Formula & System & Method & Remark & Result \\
\hline
Si(111), with one OH on each top Si atom & reaction O-H* + InMe3 → O-InMe2* + CH4 (first ligand exchange), simulation cell of area 1.15 nm² & r2SCAN+rVV10 & its k-points omit Γ, so the gap may be too wide & energy of the slab's highest occupied state with respect to vacuum prior to reaction -4.56 eV; energy of the slab's lowest unoccupied state relative to the vacuum level before reaction -3.25 eV; position of the slab's highest filled level on the vacuum scale following the reaction and release of any volatile product -4.46 eV \\
a-SiO$_2$ with 2.1 OSiMe3/nm² and 2.1 OH/nm² & etch step (*O)3Si(OSi(CH3)3) + H2O(g) → (*O)2Si(OH)(OSi(CH3)3) + *OH (H2O breaking the Si-O back bond), Si site with initial Si-O bond lengths of 1.59, 1.61, 1.65 and 1.65 Å, cleavage of the 1.65 Å bond, 1.45 nm² surface cell & r2SCAN+rVV10 & one patch of a glass that a learned potential made; one site of one small amorphous model & energy of the highest occupied state of the initial slab, referenced to vacuum -7.00 eV; slab LUMO energy vs. vacuum before the reaction step -1.40 eV; Δμ$_z$ per cell (TS − initial surface, z pointing out of the surface) 0.14 e Å \\
hydroxylated α-Al$_2$O$_3$(0001) (15.3 bridging OH nm⁻²) & reaction O-H* + Sn(OMe)4 → O-Sn(OMe)3* + MeOH (first ligand exchange), simulation cell of area 1.37 nm² & r2SCAN+rVV10 & - & energy of the slab's highest occupied state with respect to vacuum prior to reaction -5.57 eV; energy of the slab's lowest unoccupied state relative to the vacuum level before reaction -0.60 eV; change in the supercell dipole moment along the outward surface normal from the pre-reaction surface to the TS -0.20 e Å \\
bare (10$\bar{1}$0) surface of AlN & etch step SF6(g) → 3 F (each on 1 Al) + SF3 (on 1 N) (SF6 breaking its S-F bond), in-plane cell area of 0.93 nm² & r2SCAN+rVV10 & - & energy of the highest occupied state of the initial slab, referenced to vacuum -5.84 eV; slab LUMO energy vs. vacuum before the reaction step -2.73 eV; Δμ$_z$ per cell (TS − initial surface, z pointing out of the surface) 0.39 e Å \\
hydroxylated m-HfO$_2$($\bar{1}$11) slab carrying 2.3 terminal OH, 2.3 bridging OH and 2.3 H$_2$O per square nanometre & reaction O-H* + SiCl4 → O-SiCl3* + HCl (first ligand exchange), simulation cell of area 1.31 nm² & r2SCAN+rVV10 & - & energy of the slab's highest occupied state with respect to vacuum prior to reaction -6.56 eV; energy of the slab's lowest unoccupied state relative to the vacuum level before reaction -1.74 eV \\
β-phase Si$_3$N$_4$(0001) at coverages of 6.0 NH$_2$ nm⁻² and 6.0 NH nm⁻² & reaction N-H* + Zr(OMe)4 → N-Zr(OMe)3* + MeOH (first ligand exchange), simulation cell of area 1.50 nm² & r2SCAN+rVV10 & - & position of the slab's highest filled level on the vacuum scale following the reaction and release of any volatile product -4.18 eV; E$_{LUMO}$ − E$_{vac}$ of the slab after reaction, with any gaseous byproduct removed -0.57 eV; Δμ$_z$ per cell (z outward, surface after the step minus surface before, any gaseous product removed) 0.05 e Å \\
F-Ge(100) surface (2×1, 1 F on each dimer atom) & etch step (*Ge)2(*GeF)GeF + Br2(g) → (*Ge)2GeBrF + *GeBrF (Br2 breaking the Ge-Ge dimer bond), in-plane cell area of 1.28 nm² & r2SCAN+rVV10 & its k-points omit Γ, so the gap may be too wide & energy of the highest occupied state of the initial slab, referenced to vacuum -7.30 eV; slab LUMO energy vs. vacuum before the reaction step -5.94 eV \\
Si$_{0.5}$Ge$_{0.5}$(100)(2×1) with two Cl per dimer (one on each atom) & etch step (*Ge)SiCl3 + H(g) → *Ge• + SiHCl3(g) (H• breaking the last Si-Ge back bond, from the Si side; once the site has reacted with 2 Cl2), at a site with one Si that starts bonded to Cl at 2.07, Cl at 2.07, Cl at 2.08, Cl at 2.69 and Ge at 2.55 Å, whose 2.55 Å bond breaks, 1.22 nm² cell & r2SCAN+rVV10 & includes the strain of a crowded layer; its k-points omit Γ, so the gap may be too wide; one random arrangement of the alloy & energy of the highest occupied state of the initial slab, referenced to vacuum -6.47 eV; slab LUMO energy vs. vacuum before the reaction step -4.92 eV \\
hydroxylated MgO(111), with 13.1 bridging OH per nm² & reaction O-H* + O-Mg(EtCp)* → (O)2Mg* + EtCpH (later ligand exchange; following O-H* + Mg(EtCp)2 → O-Mg(EtCp)* + EtCpH; the grafted Mg is bonded to one O and two OH of the surface), simulation cell of area 0.91 nm² & r2SCAN+rVV10 & - & energy of the slab's highest occupied state with respect to vacuum prior to reaction -5.17 eV; energy of the slab's lowest unoccupied state relative to the vacuum level before reaction -2.21 eV; position of the slab's highest filled level on the vacuum scale following the reaction and release of any volatile product -3.78 eV; E$_{LUMO}$ − E$_{vac}$ of the slab after reaction, with any gaseous byproduct removed -0.99 eV \\
hydroxylated m-ZrO$_2$($\bar{1}$11) slab carrying 4.5 bridging OH groups per square nanometre & reaction O-H* + (O)2Zr(NEtMe)2* → (O)3Zr(NEtMe)* + HNEtMe (later ligand exchange; following O-H* + Zr(NEtMe)4 → O-Zr(NEtMe)3* + HNEtMe and then O-H* + O-Zr(NEtMe)3* → (O)2Zr(NEtMe)2* + HNEtMe; the grafted Zr is bonded to four O of the surface), simulation cell of area 1.33 nm² & r2SCAN+rVV10 & may be largely strain & position of the slab's highest filled level on the vacuum scale following the reaction and release of any volatile product -5.13 eV; E$_{LUMO}$ − E$_{vac}$ of the slab after reaction, with any gaseous byproduct removed -1.95 eV; Δμ$_z$ per cell (z outward, surface after the step minus surface before, any gaseous product removed) 0.05 e Å \\